With r²SCAN, we obtain for a Ga atom (bonded to 4 O; 3.81 Å from the defect) at an O vacancy (charge 0; the missing O was bonded to 1 In and 2 Ga; nearest metals Ga at 1.5 Å, Ga at 1.7 Å, In at 2.4 Å, In at 3.2 Å and Ga at 3.6 Å) in a-InGaZnO4 obtained at a quenching rate of 3 K ps⁻¹ (remark: such values missed their lab check; a learned potential made the glass) a ⁷¹Ga quadrupole coupling C_Q (eQV_zz/h) of 27.0 MHz and an electric-field-gradient (EFG) asymmetry η of 0.43.